## gaseous (CH2SiH2)3⁺, doublet, cation of: 1,3,5-trisilacyclohexane
ωB97X-D3(BJ) results
least positive Hirshfeld partial charge among the CH2 groups: -0.10 e
maximum Hirshfeld group charge q_max(CH2): 0.10 e
least positive Hirshfeld partial charge among the SiH2 groups: 0.28 e
maximum Hirshfeld group charge q_max(SiH2): 0.41 e
lowest spin population on any one CH2 group from Hirshfeld analysis: 0.01
max. Hirshfeld spin population per CH2 group: 0.50

## gaseous nBu⁻, singlet, anion of: butyl radical
ωB97X-D3(BJ) results
remark: the ion is at best metastable
least positive Hirshfeld partial charge among the CH2 groups: -0.64 e
maximum Hirshfeld group charge q_max(CH2): -0.11 e
Hirshfeld charge of the CH3 group: -0.08 e

## gaseous NC4H8⁻, singlet, anion of: the neutral radical of the pyrrolidino ligand
ωB97X-D3(BJ) results
least positive Hirshfeld partial charge among the CH2 groups: -0.13 e
maximum Hirshfeld group charge q_max(CH2): -0.12 e
Hirshfeld atomic charge of N: -0.50 e

## gaseous pyrrolidine⁺, doublet, cation of: pyrrolidine
ωB97X-D3(BJ) results
least positive Hirshfeld partial charge among the CH2 groups: 0.11 e
maximum Hirshfeld group charge q_max(CH2): 0.24 e
Hirshfeld charge of the NH group: 0.31 e
lowest spin population on any one CH2 group from Hirshfeld analysis: 0.01
max. Hirshfeld spin population per CH2 group: 0.15
Hirshfeld spin density on the NH group: 0.69

## gaseous nBu, name: butyl radical
ωB97X-D3(BJ) results
least positive Hirshfeld partial charge among the CH2 groups: -0.01 e
maximum Hirshfeld group charge q_max(CH2): 0.01 e
Hirshfeld charge of the CH3 group: 0.00 e
lowest spin population on any one CH2 group from Hirshfeld analysis: 0.01
max. Hirshfeld spin population per CH2 group: 0.85
Hirshfeld spin density on the CH3 group: 0.00